Simulation summary

- an interstitial O2 molecule in amorphous InGaZnO4 (cooled at 270 K/ps), at a site beside a void where it rests at charge 0 as a triplet O2 molecule, with O bonded to In at 2.60 Å, and O bonded to Zn at 2.37 Å: r²SCAN (remark: a learned potential made the glass; not checked against measurements, and a related check on crystals missed; one site in one model) (2-/0) CTL below the CBM 0.54 eV, (-/0) CTL below the CBM 0.71 eV, (2-/-) CTL below the CBM 0.36 eV